Within r²SCAN, NiPdAs [Pnma] is found to have a mean Bader charge on nickel atoms of 0.13 e, a mean Bader charge on palladium atoms of -0.10 e and a mean Bader charge on arsenic atoms of -0.03 e.
Within r²SCAN, BaAu11Si [C2/m] is found to have a mean Bader charge on barium atoms of 1.41 e, a mean Bader charge on gold atoms of -0.22 e and a mean Bader charge on silicon atoms of 0.97 e.
Within r²SCAN, BaPt2Zn9 [I41/amd] is found to have a mean Bader charge on barium atoms of 1.20 e, a mean Bader charge on platinum atoms of -1.24 e and a mean Bader charge on zinc atoms of 0.14 e.
vacancy-ordered double perovskite Cs2RuBr6 was studied in r2SCAN+rVV10, where its mean Bader charge on cesium atoms equals 0.85 e, its mean Bader charge on ruthenium atoms equals 1.12 e and its mean Bader charge on bromine atoms equals -0.47 e.
Within r²SCAN, Y3Fe2Si4 [C2/m] is found to have a mean Bader charge on yttrium atoms of 1.62 e, a mean Bader charge on iron atoms of -0.37 e and a mean Bader charge on silicon atoms of -1.03 e.
Within r²SCAN, Sr2CaTi3O9 [Fmm2] is found to have a mean Bader charge on strontium atoms of 1.62 e, a mean Bader charge on calcium atoms of 1.63 e, a mean Bader charge on titanium atoms of 2.34 e and a mean Bader charge on oxygen atoms of -1.32 e.
Within r2SCAN+rVV10, C20H22N2O10 [P-1] is found to have a mean Bader charge on carbon atoms of 0.43 e, a mean Bader charge on hydrogen atoms of 0.31 e, a mean Bader charge on oxygen atoms of -1.27 e and a mean Bader charge on nitrogen atoms of -1.38 e.
Within r2SCAN+rVV10, Rb6CaBr8 [R-3] is found to have a mean Bader charge on rubidium atoms of 0.84 e, a mean Bader charge on calcium atoms of 1.56 e and a mean Bader charge on bromine atoms of -0.83 e.